compound	space group	method	computed band-gap energy [eV]
Sr2Ag2Sn	P4/mbm	r2SCAN	0.0